Simulation summary

HSE06 on r²SCAN geometries run on amorphous InGaZnO₄ with a low mass density of 5.24 g cm⁻³, O atom (bonded to 1 In and 2 Ga; to 2 In and 2 Ga without the defect; 3.88 Å from the defect) at interstitial H (charge -1; as a hydroxyl; nearest metals In at 2.5 Å, In at 2.7 Å, Zn at 2.8 Å, In at 2.8 Å and In at 3.1 Å) (remark: such values missed their lab check; a learned potential made the glass; metals trap two of the electrons, and in HSE06 such forms are almost never as stable as charge +1; includes a lasting rearrangement of the glass) finished: ¹⁷O quadrupole coupling constant (C_Q) = 5.86 MHz